Computed values

Q: What does PET-OMat-S (machine-learned potential) give for PtGeSTe [No. 160] (remark: without LO-TO splitting)?
A: The ω_max(Γ) is 203 1/cm.

Q: What does PET-MAD-S 1.6 (machine-learned potential) give for WMoC [No. 160] (remark: without LO-TO splitting)?
A: The ω_max(Γ) is 624 1/cm.